Computed values

* Ni6SbTe2 [I4mm, tetragonal]: WC ΔHf -0.06 eV per atom
* Al2AsSb [R3m, rhombohedral]: PET-OMat-S (machine-learned potential) lowest q = 0 optical phonon frequency ν_opt (minus sign if imaginary) 57.79 cm^-1
* Co3Ni3Cd2N2 [P-4m2, tetragonal]: DFT-r2SCAN DOS within ~0.2 eV of EF 0.469 states/eV per atom, spin polarisation near the Fermi level -54.33 %, largest local spin magnetic moment μ_spin 1.392 μ_B
* RbC8 [Fddd], -2.25% uniaxial strain along [010]: DFT-r2SCAN (remark: doubtful) DOS within ~0.4 eV of EF 0.174 states/eV per atom
* bismuth tantalate [Cmmm, orthorhombic]: vdW-DF-cx (remark: without LO-TO splitting) top zone-centre optical mode 764 cm^-1
* CdHgSSe [P3m1, trigonal]: DFT-PBE (remark: doubtful: it includes the strain energy of another functional's geometry) ΔHf -0.36 eV per atom
* BiSbSeTe2, two-dimensional (2D) nanosheet: DFT (LDA) conduction band minimum below the vacuum level 4.60 eV
* TiCuBi [P63/mmc]: vdW-DF (remark: doubtful: it includes the strain energy of another functional's geometry) ΔHf 0.20 eV per atom